Computed values

ordered Hf0.5Ti0.5Se2 in P2/m, vanadium at the Ti position, 1 in 4 by HSE06+D3(BJ) → net spin magnetization integrated over the cell 1.714 μB, maximum site-projected spin moment 1.836 μB
Ni3In4 in C2/m by PBEsol → formation energy per atom -0.13 eV/atom
BaPdP(11-20) in P-6m2, 8.3 Å film by optPBE-vdW → electronic density of states near the Fermi level (within about 0.2 eV) 0.694 states/eV per atom
Nb2S in C2/m, (100) surface, 20.4 Å film by PBEsol → theoretical E_g 0.00 eV
CaMg5Y4 in P4/mmm, neutral Y-on-Mg antisite (site 1 of 3), 40-atom cell, from the pure elements by PBEsol → ΔE_f 0.85 eV
Ir7Ni in Fm-3m by r2SCAN → electronic density of states near the Fermi level (within about 0.4 eV) 0.857 states/eV per atom, spin polarisation in the vicinity of the Fermi level -10.64 %, maximum site-projected spin moment 1.145 μB
MgY6Ru5 in C2/m, Ag at the Ru position (AgRu) (site 3 of 3), 1 in 10 by MACE-MPA-0 (machine-learned potential) → ΔE_sub -0.33 eV
BiBr3 in R-3 by HSE06+D3(BJ) → C44 6.61 GPa, Hill-averaged Poisson ratio 0.285
BaIr2PdGa4 in R-3m, (11-20) surface, 10.6 Å film by r2SCAN → nearest-neighbor distance averaged over all atoms 2.623 Å, extent of the slab's atomic coordinates along the surface normal 9.154 Å, minimum atomic pair distance r_min 2.472 Å
NiCu4 in I4/mmm by PET-OMat-S (machine-learned potential) → bulk modulus K 155 GPa
Co21B6Sn2 in Fm-3m, Cu at the Co position (CuCo) (12-fold site), 1 in 21 by BEEF-vdW (remark: doubtful: it includes the strain energy of another functional's geometry) → ΔE_sub 0.05 eV
InSiS3 in C2/m by r2SCAN+rVV10 → effective mass of electrons 0.45 m₀
InGaSeTe in P3m1, neutral missing Se atom (VSe) (site 1 of 3), 36-atom cell, from the pure elements by r2SCAN+D3(BJ) → ΔE_f 2.74 eV
B11 TiAg in P4/nmm, Cd substituting for Ag, 1 in 16 by r2SCAN → ΔE_sub -0.09 eV
CsMnBiCl6 in P312, neutral Cl self-interstitial (Cl_i), 27-atom cell, from the pure elements by LDA (remark: doubtful: it includes the strain energy of another functional's geometry) → ΔE_f -0.55 eV
Cd3Hg3S5Se in P1 by HSE06 → theoretical widest band gap in the vicinity of the Fermi level 1.066 eV, theoretical energy separation between the highest filled and lowest empty states 1.066 eV